Simulation summary

Within DFT-PBEsol, Al3In3Sb3PAs2 (space group Cm) is found to have a heat of formation of -0.2 eV atom⁻¹.
Within PET-OMat-S (machine-learned potential), the (010) face of Au3Ag intermetallic (space group C2/m) (5.7 Å slab) is found to have a γ_surf of 0.9 J/m².